Simulation summary

NaScS₂O₈ [C2/m] was studied in DFT (r2SCAN), where its density equals 2.783 g/cm³, its mean distance to the nearest neighbour equals 1.590 Å, its lattice constant a equals 8.241 Å, its lattice constant b equals 5.306 Å, its β of the conventional cell equals 90.04 ° and its mean distance from the Na site to its 2 nearest neighbours equals 2.364 Å.
YFeCd5 [P4/mmm] (+0.8% biaxial strain in the (110) plane) was studied in DFT (PBEsol) (remark: not the ground state), where its lattice constant a equals 4.627 Å, its lattice constant c equals 7.064 Å, its density equals 7.761 g/cm³, its mean distance to the nearest neighbour equals 2.835 Å, its shortest distance from Cd to its first shell of neighbours equals 2.717 Å and its longest distance from Cd to its first shell of neighbours equals 3.298 Å.